VRh<sub>2</sub> intermetallic [Cmcm]; r²SCAN; density: 10.47 g/cm³; energy above competing phases: 72 meV/atom; cohesive energy: 5.54 eV/atom; states at Fermi level: 0.66 per eV per atom
SrZn2O3 [Immm]; r²SCAN; density: 5.99 g/cm³; energy above competing phases: 33 meV/atom; cohesive energy: 4.27 eV/atom
211 MAX phase Nb<sub>2</sub>AlC; r²SCAN; density: 6.41 g/cm³; energy above competing phases: 1 meV/atom; cohesive energy: 6.61 eV/atom; states at Fermi level: 0.39 per eV per atom; vs lab value: density = 6.44 g/cm³ (ceramic)
monoclinic AlNbO4 [C2/m]; r²SCAN; density: 4.33 g/cm³; energy above competing phases: -27 meV/atom; cohesive energy: 6.66 eV/atom
ordered MgGeAs<sub>0.5</sub>P<sub>1.5</sub> [C2]; r²SCAN; density: 3.31 g/cm³; energy above competing phases: 9 meV/atom; cohesive energy: 3.41 eV/atom
TiRu intermetallic [P-6m2], non-spin-polarized; r²SCAN; density: 8.23 g/cm³; cohesive energy: 5.47 eV/atom; states at Fermi level: 1.065 per eV per atom